First-principles data

| formula | space group | case | method | remark | energy of adsorption of HCOO from the Heyd–Scuseria–Ernzerhof (HSE06) functional [eV] | ΔE_ad(COOH) − ΔE_ad(HCOO) from hybrid DFT (HSE06) [eV] |
|---|---|---|---|---|---|---|
| orthorhombic Sn3AgBa3 | Imm2 | (001) surface plane | the study of adsorption in HSE06 (starting from r2SCAN+rVV10's structures) | on one of two sides that nearly tie | -2.68 | 1.413 |